Simulation summary

At the DFT-r2SCAN level, CaRuSi (No. 129) shows a plasma frequency of 2.43 eV, a rms Fermi velocity of 3.73 ×10⁵ m/s, a resistivity times mean free path of 32.9 ×10⁻¹⁶ Ω m², a lowest plasma frequency of 1.45 eV, a highest plasma frequency of 2.79 eV and a resistivity times mean free path along best axis of 25.9 ×10⁻¹⁶ Ω m².
According to DFT-r2SCAN, Mo4MnSiB2 (No. 140) has a plasma frequency of 2.70 eV, a rms Fermi velocity of 2.54 ×10⁵ m/s, a resistivity times mean free path of 18.9 ×10⁻¹⁶ Ω m², a lowest plasma frequency of 2.60 eV, a highest plasma frequency of 2.87 eV and a resistivity times mean free path along best axis of 17.2 ×10⁻¹⁶ Ω m².
According to DFT-r2SCAN, Hf2Ti4Sn3C3 (C2/c) has a plasma frequency of 3.78 eV, a rms Fermi velocity of 4.68 ×10⁵ m/s, a resistivity times mean free path of 17.2 ×10⁻¹⁶ Ω m², a lowest plasma frequency of 2.92 eV, a highest plasma frequency of 4.14 eV and a resistivity times mean free path along best axis of 14.1 ×10⁻¹⁶ Ω m².
At the DFT-r2SCAN level, LaMoON2 (P21/c) shows a plasma frequency of 3.67 eV, a rms Fermi velocity of 6.83 ×10⁵ m/s, a resistivity times mean free path of 25.1 ×10⁻¹⁶ Ω m², a lowest plasma frequency of 2.74 eV, a highest plasma frequency of 4.94 eV and a resistivity times mean free path along best axis of 14.5 ×10⁻¹⁶ Ω m².
According to DFT-r2SCAN, LaPd3Se4 (Pm-3n) has a plasma frequency of 2.38 eV, a rms Fermi velocity of 3.26 ×10⁵ m/s and a resistivity times mean free path of 32.3 ×10⁻¹⁶ Ω m².
According to DFT-r2SCAN, MoMn4Al (No. 216) has a plasma frequency of 2.35 eV, a rms Fermi velocity of 2.10 ×10⁵ m/s and a resistivity times mean free path of 20.5 ×10⁻¹⁶ Ω m².
According to DFT-r2SCAN, Mg3Zn8Sn (No. 156) has a plasma frequency of 5.48 eV, a rms Fermi velocity of 8.60 ×10⁵ m/s, a resistivity times mean free path of 15.1 ×10⁻¹⁶ Ω m², a lowest plasma frequency of 5.25 eV, a highest plasma frequency of 5.59 eV and a resistivity times mean free path along best axis of 14.6 ×10⁻¹⁶ Ω m².
At the DFT-r2SCAN level, Ca2Ir4AlSi3 (No. 115) shows a plasma frequency of 4.10 eV, a rms Fermi velocity of 5.49 ×10⁵ m/s, a resistivity times mean free path of 16.5 ×10⁻¹⁶ Ω m², a lowest plasma frequency of 3.24 eV, a highest plasma frequency of 4.47 eV and a resistivity times mean free path along best axis of 13.8 ×10⁻¹⁶ Ω m².
According to DFT-r2SCAN, Mg2Ag4In3 (No. 166) has a plasma frequency of 6.20 eV, a rms Fermi velocity of 11.7 ×10⁵ m/s, a resistivity times mean free path of 15.2 ×10⁻¹⁶ Ω m², a lowest plasma frequency of 5.90 eV, a highest plasma frequency of 6.35 eV and a resistivity times mean free path along best axis of 14.5 ×10⁻¹⁶ Ω m².
At the DFT-r2SCAN level, ThCoC2 (No. 38) shows a plasma frequency of 3.01 eV, a rms Fermi velocity of 3.08 ×10⁵ m/s, a resistivity times mean free path of 17.5 ×10⁻¹⁶ Ω m², a lowest plasma frequency of 2.58 eV, a highest plasma frequency of 3.42 eV and a resistivity times mean free path along best axis of 13.0 ×10⁻¹⁶ Ω m².
According to r2SCAN+rVV10, CaLaSeS (No. 160) has a plasma frequency of 3.77 eV, a rms Fermi velocity of 5.79 ×10⁵ m/s, a resistivity times mean free path of 20.8 ×10⁻¹⁶ Ω m², a lowest plasma frequency of 3.29 eV, a highest plasma frequency of 4.00 eV and a resistivity times mean free path along best axis of 18.9 ×10⁻¹⁶ Ω m².
According to DFT-r2SCAN, La2Au4Zn3Ge (P-4m2) has a plasma frequency of 3.86 eV, a rms Fermi velocity of 4.51 ×10⁵ m/s, a resistivity times mean free path of 16.2 ×10⁻¹⁶ Ω m², a lowest plasma frequency of 2.09 eV, a highest plasma frequency of 4.50 eV and a resistivity times mean free path along best axis of 12.0 ×10⁻¹⁶ Ω m².
According to DFT-r2SCAN, Ni15CuZn4 (No. 123) has a plasma frequency of 4.83 eV, a rms Fermi velocity of 3.78 ×10⁵ m/s, a resistivity times mean free path of 9.64 ×10⁻¹⁶ Ω m², a lowest plasma frequency of 4.54 eV, a highest plasma frequency of 4.96 eV and a resistivity times mean free path along best axis of 9.13 ×10⁻¹⁶ Ω m².
At the DFT-r2SCAN level, Y6MgAl5 (No. 65) shows a plasma frequency of 2.98 eV, a rms Fermi velocity of 4.76 ×10⁵ m/s, a resistivity times mean free path of 27.6 ×10⁻¹⁶ Ω m², a lowest plasma frequency of 2.65 eV, a highest plasma frequency of 3.17 eV and a resistivity times mean free path along best axis of 24.2 ×10⁻¹⁶ Ω m².
At the DFT-r2SCAN level, Sr2Ca6Mg (No. 187) shows a plasma frequency of 1.88 eV, a rms Fermi velocity of 2.71 ×10⁵ m/s, a resistivity times mean free path of 42.9 ×10⁻¹⁶ Ω m², a lowest plasma frequency of 1.83 eV, a highest plasma frequency of 1.90 eV and a resistivity times mean free path along best axis of 37.8 ×10⁻¹⁶ Ω m².
At the DFT-r2SCAN level, Rh4PtIn5 (No. 123) shows a plasma frequency of 4.76 eV, a rms Fermi velocity of 6.40 ×10⁵ m/s, a resistivity times mean free path of 15.6 ×10⁻¹⁶ Ω m², a lowest plasma frequency of 4.47 eV, a highest plasma frequency of 5.28 eV and a resistivity times mean free path along best axis of 13.3 ×10⁻¹⁶ Ω m².
According to DFT-r2SCAN, AgInGa4 (No. 12) has a plasma frequency of 6.28 eV, a rms Fermi velocity of 9.25 ×10⁵ m/s, a resistivity times mean free path of 12.3 ×10⁻¹⁶ Ω m², a lowest plasma frequency of 5.27 eV, a highest plasma frequency of 7.43 eV and a resistivity times mean free path along best axis of 9.38 ×10⁻¹⁶ Ω m².
According to DFT-r2SCAN, ZrV (No. 129) has a plasma frequency of 3.30 eV, a rms Fermi velocity of 2.91 ×10⁵ m/s, a resistivity times mean free path of 15.0 ×10⁻¹⁶ Ω m², a lowest plasma frequency of 3.06 eV, a highest plasma frequency of 3.72 eV and a resistivity times mean free path along best axis of 11.9 ×10⁻¹⁶ Ω m².
According to DFT-r2SCAN, Mg2Zr2Ag (I4/mmm) has a plasma frequency of 4.39 eV, a rms Fermi velocity of 4.99 ×10⁵ m/s, a resistivity times mean free path of 14.3 ×10⁻¹⁶ Ω m², a lowest plasma frequency of 3.64 eV, a highest plasma frequency of 4.72 eV and a resistivity times mean free path along best axis of 12.0 ×10⁻¹⁶ Ω m².
At the DFT-r2SCAN level, Ni3Pd4Cu (No. 12) shows a plasma frequency of 5.41 eV, a rms Fermi velocity of 4.19 ×10⁵ m/s, a resistivity times mean free path of 10.4 ×10⁻¹⁶ Ω m², a lowest plasma frequency of 5.27 eV, a highest plasma frequency of 5.60 eV and a resistivity times mean free path along best axis of 9.12 ×10⁻¹⁶ Ω m².
According to DFT-r2SCAN, ordered V3In0.5Ga0.5 (No. 200) has a plasma frequency of 1.57 eV, a rms Fermi velocity of 1.56 ×10⁵ m/s and a resistivity times mean free path of 34.6 ×10⁻¹⁶ Ω m².
According to r2SCAN+rVV10, PdZrTe3 (No. 11) has a plasma frequency of 2.89 eV, a rms Fermi velocity of 3.76 ×10⁵ m/s, a resistivity times mean free path of 23.8 ×10⁻¹⁶ Ω m², a lowest plasma frequency of 1.64 eV, a highest plasma frequency of 3.98 eV and a resistivity times mean free path along best axis of 13.2 ×10⁻¹⁶ Ω m².
At the DFT-r2SCAN level, Ni4Rh5 (No. 139) shows a plasma frequency of 5.36 eV, a rms Fermi velocity of 3.82 ×10⁵ m/s, a resistivity times mean free path of 7.76 ×10⁻¹⁶ Ω m², a lowest plasma frequency of 5.15 eV, a highest plasma frequency of 5.75 eV and a resistivity times mean free path along best axis of 6.74 ×10⁻¹⁶ Ω m².
At the DFT-r2SCAN level, Au5Sn4Sb (R-3m) shows a plasma frequency of 8.15 eV, a rms Fermi velocity of 11.6 ×10⁵ m/s, a resistivity times mean free path of 9.09 ×10⁻¹⁶ Ω m², a lowest plasma frequency of 7.71 eV, a highest plasma frequency of 8.37 eV and a resistivity times mean free path along best axis of 8.63 ×10⁻¹⁶ Ω m².
According to r2SCAN+rVV10, Bi2CuMnSe5 (No. 36) has a plasma frequency of 1.29 eV, a rms Fermi velocity of 2.11 ×10⁵ m/s, a resistivity times mean free path of 66.7 ×10⁻¹⁶ Ω m², a lowest plasma frequency of 1.01 eV, a highest plasma frequency of 1.50 eV and a resistivity times mean free path along best axis of 49.8 ×10⁻¹⁶ Ω m².
According to DFT-r2SCAN, Zr2Ni2SnSb (No. 122) has a plasma frequency of 3.39 eV, a rms Fermi velocity of 4.58 ×10⁵ m/s, a resistivity times mean free path of 20.0 ×10⁻¹⁶ Ω m², a lowest plasma frequency of 3.31 eV, a highest plasma frequency of 3.43 eV and a resistivity times mean free path along best axis of 19.6 ×10⁻¹⁶ Ω m².
At the DFT-r2SCAN level, Co2MoGa (No. 123) shows a plasma frequency of 4.61 eV, a rms Fermi velocity of 5.63 ×10⁵ m/s, a resistivity times mean free path of 13.9 ×10⁻¹⁶ Ω m², a lowest plasma frequency of 3.95 eV, a highest plasma frequency of 4.91 eV and a resistivity times mean free path along best axis of 12.5 ×10⁻¹⁶ Ω m².
At the r2SCAN+rVV10 level, La5AlTe4 (I4/m) shows a plasma frequency of 2.92 eV, a rms Fermi velocity of 5.02 ×10⁵ m/s, a resistivity times mean free path of 29.5 ×10⁻¹⁶ Ω m², a lowest plasma frequency of 2.75 eV, a highest plasma frequency of 3.24 eV and a resistivity times mean free path along best axis of 24.1 ×10⁻¹⁶ Ω m².
At the DFT-r2SCAN level, Y12Cu6Bi (No. 204) shows a plasma frequency of 1.56 eV, a rms Fermi velocity of 1.65 ×10⁵ m/s, a resistivity times mean free path of 37.6 ×10⁻¹⁶ Ω m² and a spin polarisation of current of 5 %.
According to DFT-r2SCAN, LiScPdIn (No. 216) has a plasma frequency of 4.13 eV, a rms Fermi velocity of 3.99 ×10⁵ m/s and a resistivity times mean free path of 12.2 ×10⁻¹⁶ Ω m².
At the DFT-r2SCAN level, AgAuZn4 (No. 12) shows a plasma frequency of 8.39 eV, a rms Fermi velocity of 14.1 ×10⁵ m/s, a resistivity times mean free path of 10.2 ×10⁻¹⁶ Ω m², a lowest plasma frequency of 8.15 eV, a highest plasma frequency of 8.52 eV and a resistivity times mean free path along best axis of 9.89 ×10⁻¹⁶ Ω m².
According to DFT-r2SCAN, Y3Au2In (P4/mmm) has a plasma frequency of 4.29 eV, a rms Fermi velocity of 5.42 ×10⁵ m/s, a resistivity times mean free path of 15.3 ×10⁻¹⁶ Ω m², a lowest plasma frequency of 4.03 eV, a highest plasma frequency of 4.42 eV and a resistivity times mean free path along best axis of 14.6 ×10⁻¹⁶ Ω m².